At the MACE-MPA-0+D3(BJ) (machine-learned potential) level, rock-salt yttrium mononitride(001) (thickness t = 12.1 Å) shows a surface energy of 1.5 J/m2.
According to rSCAN, a Se dopant on a N site in HfZrCN [R3m, #160] (on 1 of 7 sublattice sites) has a density of states within about 0.4 eV of the Fermi level of 0.245 states/eV per atom.
At the revTPSS level, the (010) surface of magnesium cadmium zinc oxide (MgCdZn2O4) [Amm2, #38] (thickness t = 8.0 Å) (remark: doubtful: it includes the strain energy of another functional's geometry) shows a surface energy of 2.1 J/m2.
According to SevenNet-0 (machine-learned potential), FePdSn2Pb2 [C2] has an energy of formation of 0.0 eV/atom.
At the DFT (PBEsol) level, SnGeO4(100) [P-421m, #113] (thickness t = 9.2 Å) shows a surface energy of 1.1 J/m2.
At the PBE0 level, a neutral Mg-on-Mn antisite in lithium magnesium manganese oxide (Li2MgMn3O8) [R-3m, #166] (56 atoms per supercell) shows a calculated widest gap near the Fermi level of 2.656 eV, a calculated gap between filled and empty levels of 1.377 eV, a net spin moment of the cell of 31 μB and a largest spin moment on one atom of 2.686 μB.
According to DFT (PBE), the neutral Zr self-interstitial in barium zirconium tin oxide (Ba2ZrSnO6) [P4/mmm, #123] (relative to the pure elements, supercell of 30 atoms) (remark: doubtful: it includes the strain energy of another functional's geometry) has a defect formation energy of 7.1 eV.
According to DFT (PBE), LaYAl4 intermetallic [F-43m, #216] has a lattice constant a of 8.022 Å.
At the DFT (LDA) level, a Sb dopant on a Te site in a sheet of molybdenum ditelluride (MoTe2) (12.5% Sb-doped) (remark: doubtful) shows a work function of 5.0 eV.
According to optB88-vdW, MoGeSi [I4mm, #107] has a density of states within about 0.2 eV of the Fermi level of 0.126 states/eV per atom.
Measurements on Nb (Im-3m) find a mean surface energy of 2.1 J/m² (high temperature, near melting point). At the WC level, the (001) surface of niobium metal (Nb) (thickness t = 4.9 Å) (remark: doubtful: it includes the strain energy of another functional's geometry) shows a surface energy of 2.5 J/m2.
According to HSE06@PBE, orthorhombic barium chloride(010) [Pnma, #62] (thickness t = 9.4 Å) has an ionization energy of 7.7 eV.